First-principles data

| Formula | Space group | Case | Method | Remark | Result | experimental value |
|---|---|---|---|---|---|---|
| MnSb | - | (11-20)-cut slab, approximately 8 Å thick | DFT-PBEsol | - | DOS within ~0.2 eV of E_F 0.658 states/eV per atom; spin polarization near E_F -8.68 %; largest single-site spin moment (m_max) 3.357 μ_B | - |
| galena (PbS) | No. 225 | neutral antisite sulfur on the lead sublattice (SPb), calculated in a cell of 32 atoms | DFT-PBE | - | avg. 1NN radial relaxation around the defect (+ outward, − inward) 0.030 angstrom; maximum host-atom displacement 0.302 angstrom | - |
| Ta2LuLaO8 | No. 3 | - | BLYP | - | CBM effective mass 2.43 m_e | - |
| ReW3S6Se2 | No. 8 | - | PBE+D3(BJ) | - | lattice parameter a 12.44 angstrom; lattice constant b 3.166 angstrom; lattice parameter c 10.95 angstrom; ρ 8.468 g/cm^3; average nearest-neighbour interatomic distance 2.424 angstrom; ∠(a, c) of the conventional cell 98.32 ° | - |
| CdI2-type MgBr2 | - | sulfur substituting for bromine (SBr), -0.5% (0001) epitaxial strain, dopant fraction 1/18 | r2SCAN+D3(BJ) | doubtful: it includes the strain energy of another functional's geometry | ΔE_sub 2.53 eV | - |
| InAgAsCl | No. 156 | - | MACE-MPA-0 (machine-learned potential) | - | ΔH_f -0.38 eV per atom | - |
| Nb4C3N | No. 221 | - | PET-OMat-S (machine-learned potential) | - | ΔH_f -0.63 eV per atom | - |
| Y3LiS3Te2 | No. 189 | - | DFT (LDA) | doubtful | CBM effective mass 1.12 m_e | - |
| rock-salt ZrN | Fm-3m | (001) surface, 11.4 Å film | DFT (r2SCAN) | doubtful | electron work function 2.14 eV | ZrN (Fm-3m): work function 3.9 eV |
| L12 AgAu3 | Pm-3m | - | WC | - | bulk modulus K 174 GPa | - |
| fcc Cu (001) surface | - | 10.7 Å thin film | PBE+D3(BJ) | - | electron work function 4.56 eV | work function 4.59 eV (fcc, single crystal, (001) face) |
| AlGa2As3 (010) surface | No. 44 | 12.1 Å thin film | HSE06@PBE | - | electron affinity (EA) 3.92 eV | - |